Calculated properties

a 2-atom Zn cluster on bare rutile TiO2(110), lowest form found, unreacted with the surface
functional: GGA-PBEsol
remark: the same calculation in r2SCAN+rVV10 missed its lab check; depends on the slab's thickness
binding energy per atom relative to isolated adatoms (positive = bound): 0.53 eV
energy to remove one atom from the cluster as an isolated adatom: 1.06 eV
E_form per atom (vs. bulk metal): 0.80 eV
binding energy per atom relative to free atoms (positive = bound): 0.78 eV

4-atom Bi cluster on bare CoSi2(111), ending in a Si-Co-Si trilayer, putative global minimum, unreacted with the surface
functional: RPBE
remark: the same calculation in r2SCAN+rVV10 missed its lab check; a larger cell may hold a lower, longer shape
binding energy per atom relative to isolated adatoms (positive = bound): -0.31 eV
energy to remove one atom from the cluster as an isolated adatom: -0.64 eV
binding energy per atom relative to free atoms (positive = bound): 2.81 eV
energy cost of dividing into two surface-bound clusters with 2 and 2 atoms: 0.12 eV

a 3-atom Ti cluster on monolayer WS2, lowest form found, unreacted with the surface
functional: GGA-PBEsol
remark: the same calculation in r2SCAN+rVV10 missed its lab check; the intact adatom is only metastable; rests on an intact structure that is metastable against reacting with the surface; a cluster reacted with the surface in this method
binding energy per atom relative to isolated adatoms (positive = bound): 1.71 eV
energy to remove one atom from the cluster as an isolated adatom: 3.49 eV

a 4-atom Mg cluster on bare β-Si3N4(0001), lowest form found, unreacted with the surface
functional: HSE06+D3(BJ)//r²SCAN+rVV10
remark: the same calculation in r2SCAN+rVV10 missed its lab check; the intact adatom is only metastable; the surface is metastable, as it has a lower form
binding energy per atom relative to isolated adatoms (positive = bound): -0.06 eV

Nb_6 on bare Ge(100)-p(2×2) with tilted (buckled) dimers, putative global minimum, unreacted with the surface
functional: HSE06+D3(BJ)//r²SCAN+rVV10
remark: the same calculation in r2SCAN+rVV10 missed its lab check; may include a change of the surface itself; an atom lies within the surface; a larger cell may hold a lower, longer shape; rests on an intact structure that is metastable against reacting with the surface
binding energy per atom relative to isolated adatoms (positive = bound): 0.36 eV
binding energy per atom relative to free atoms (positive = bound): 5.89 eV
energy cost of dividing into two surface-bound clusters with 4 and 2 atoms: 0.09 eV

clean TiC(100) surface with an adsorbed Nb_5 cluster, putative global minimum, unreacted with the surface
functional: GGA-PBEsol
remark: the same calculation in r2SCAN+rVV10 missed its lab check
binding energy per atom relative to isolated adatoms (positive = bound): 1.06 eV
energy to remove one atom from the cluster as an isolated adatom: 0.93 eV
E_form per atom (vs. bulk metal): 1.22 eV

clean RuAl(110) surface with an adsorbed Bi_2 cluster, putative global minimum, unreacted with the surface
functional: GGA-PBEsol
remark: the same calculation in r2SCAN+rVV10 missed its lab check
binding energy per atom relative to isolated adatoms (positive = bound): 0.05 eV
energy to remove one atom from the cluster as an isolated adatom: 0.10 eV
binding energy per atom relative to free atoms (positive = bound): 4.25 eV

Zn_2 adsorbed on pristine β-Mo2N(001), putative global minimum, unreacted with the surface
functional: r²SCAN+rVV10
remark: this method missed its lab check; the slab's magnetism may be an artefact
binding energy per atom relative to isolated adatoms (positive = bound): -0.19 eV
energy to remove one atom from the cluster as an isolated adatom: -0.39 eV
E_form per atom (vs. bulk metal): 0.08 eV
binding energy per atom relative to free atoms (positive = bound): 1.60 eV

rhenium cluster containing 4 atoms, supported on tantalum(110), putative global minimum, unreacted with the surface
functional: r²SCAN+rVV10
remark: this method missed its lab check; the program warned about an electronic state
binding energy per atom relative to isolated adatoms (positive = bound): 0.15 eV
energy to remove one atom from the cluster as an isolated adatom: 0.43 eV
E_form per atom (vs. bulk metal): 0.81 eV
binding energy per atom relative to free atoms (positive = bound): 7.15 eV
energy cost of dividing into two surface-bound clusters with 2 and 2 atoms: 0.89 eV

clean MgO(100) surface with an adsorbed Mn_2 cluster, putative global minimum, unreacted with the surface
functional: HSE06+D3(BJ)//r²SCAN+rVV10
remark: the same calculation in r2SCAN+rVV10 missed its lab check
binding energy per atom relative to isolated adatoms (positive = bound): 0.15 eV
energy to remove one atom from the cluster as an isolated adatom: 0.29 eV
binding energy per atom relative to free atoms (positive = bound): 1.03 eV

iron cluster containing 3 atoms, supported on copper(100), putative global minimum, unreacted with the surface
functional: r²SCAN+rVV10
remark: this method missed its lab check
binding energy per atom relative to isolated adatoms (positive = bound): 0.49 eV
energy to remove one atom from the cluster as an isolated adatom: 0.86 eV
E_form per atom (vs. bulk metal): 1.22 eV
binding energy per atom relative to free atoms (positive = bound): 3.67 eV

a 2-atom In cluster on monolayer MoTe2, lowest form found, unreacted with the surface
functional: r²SCAN+rVV10
remark: this method missed its lab check
binding energy per atom relative to isolated adatoms (positive = bound): 0.10 eV
energy to remove one atom from the cluster as an isolated adatom: 0.20 eV
binding energy per atom relative to free atoms (positive = bound): 1.41 eV